Ba₂EuTaO₆ (space group R3̄), U: 5, valence: 3
functional: r2SCAN+U, with Eu³⁺ and U = 5 eV
position of the highest occupied 4f level (r2SCAN+U): -3.0 eV
position of the lowest unoccupied 4f level (r2SCAN+U): 2.6 eV

Mn₃Pt₅ (space group Im3̄m)
functional: r²SCAN
magnetization M: 0.0 μB per atom

strontium iron tungstate (space group P2₁/c)
functional: r2SCAN+U
calculated direct band gap: 1.64 eV

Fe₆Co₉Cu (space group Pm3̄m), double counting: fixed, kelvin: 600
functional: PBEsol+DMFT at 600 K with a fixed double counting, paramagnetic
paramagnetic DMFT band gap: 0.0 eV
largest screened local moment along one axis from paramagnetic DMFT: 2.4 μB
largest instantaneous local magnetic moment along one axis from DMFT: 2.70 μB

Co₄As₉Te₃ (space group R3)
functional: PBE
E_form: -0.2 eV per atom

KOH·2H₂O (space group P4mm)
functional: r2SCAN+rVV10
volume per atom: 9 Å³ per atom

NaLi₄F₅ (space group I4/m)
functional: HSE06
calculated direct band gap: 10.44 eV
ρ: 2.67 g/cc
formation energy ΔEcp relative to the most competing phases: 40 meV per atom

YMn₂GaGe (space group I4mm)
functional: r²SCAN
ρ: 6.25 g/cc
formation energy ΔEcp relative to the most competing phases: -26 meV per atom
E_coh per atom: 4.02 eV per atom
density of states at the Fermi level: 0.44 per eV per atom

disilver trioxide (space group Fdd2)
functional: r2SCAN+rVV10
magnetization M: 0.0 μB per atom

Ba2SrBr6 (space group P-3)
functional: r2SCAN+rVV10
calculated direct band gap: 4.75 eV

PbFeVO₅ (space group C2/c)
functional: r2SCAN+U
volume per atom: 13 Å³ per atom

LuAlF₆ (space group R3̄)
functional: r2SCAN0
calculated electronic band gap: 10.9 eV

K2LaIrO6 (space group Fm-3m)
functional: r²SCAN
magnetization M: 0.2 μB per atom

orthorhombic perovskite cesium europium bromide (space group Pnma)
functional: PBE
ρ: 4.19 g/cc
formation energy ΔEcp relative to the most competing phases: -19 meV per atom
E_coh per atom: 3.34 eV per atom

AgPdZr₂F₁₁ (space group C2/m)
functional: r²SCAN
ρ: 4.32 g/cc
formation energy ΔEcp relative to the most competing phases: 21 meV per atom
E_coh per atom: 4.99 eV per atom

HfVSi (space group I4/mmm)
functional: PBE
magnetization M: 0.0 μB per atom

FeIrGeAs (space group P21/m)
functional: r²SCAN
magnetization M: 0.0 μB per atom

NaGeCl₃ (space group P6₃)
functional: rev-vdW-DF2
E_form: -1.3 eV per atom

NaLi₂P (space group Fm3̄m)
functional: r2SCAN+rVV10
volume per atom: 15 Å³ per atom

Li2MnS2 (space group I212121)
functional: a study of an altermagnet's splitting in HSE06 (with PBEsol's k-mesh correction)
remark: from a coarse k-mesh
average altermagnetic spin splitting (HSE06): 0.048 eV

V₂BrCl₇ (space group Pm)
functional: r2SCAN+U+rVV10
remark: the magnetic order is undecided
magnetization M: 0.2 μB per atom

SbSI (space group F-43m)
functional: HSE06
calculated direct band gap: 2.23 eV
expt.: SbSI (phase not stated): smallest direct gap = 2.03 eV (thermoabsorption)

Sc₄Be₃Ge₄ (space group Pmm2)
functional: r²SCAN
E_form: -0.6 eV per atom

Eu₂BN₂Br (space group Pnnm)
functional: r²SCAN
E_form: -1.5 eV per atom